DFT results

PdP3 (space group Im-3) | GGA-PBEsol | average DOS within approximately ±0.4 eV of the Fermi level: 0.384 states/eV per atom
Ti2Nb2MoNi (space group P4mm, tetragonal) | r2SCAN+rVV10 | average DOS within approximately ±0.4 eV of the Fermi level: 1.016 states/eV per atom | mixing energy relative to Ti4MoNi and Nb4MoNi in the P4/mmm structure: -22.30 meV per atom
Nb2Cr3Al (space group R-3m, rhombohedral), neutral Al on the Nb site, 24-atom cell, from the pure elements | r2SCAN+rVV10 | defect formation enthalpy ΔHf: 0.86 eV
SrMg4Ag2 (space group P4_2/mnm, tetragonal), (001) facet, 6.8 Å film | HSE06 hybrid DFT (remark: doubtful) | work function Φ: 3.30 eV